monoclinic (P21/c) HfO2 with Si on 6.25% of the cation sites, clamped to the polar phase's (111) plane at +3% biaxial strain, in its own lowest orientation, one quasi-random Hf30Si2O64 cell / GGA-PBEsol (remark: not checked against measurements) / tr(ε^S)/3 (static, relative) 19.5 / static relative permittivity perpendicular to the film plane, strain held fixed, long axis inclined about 55° and twofold axis about 55° to the normal, the normal within the obtuse monoclinic angle 19.6 / average ion-clamped dielectric constant ε_∞ 4.99 / smallest principal value of ε_r^S (static) 15.8 / intermediate principal static dielectric constant at constant strain 20.7 / highest principal static k value at fixed strain 22.0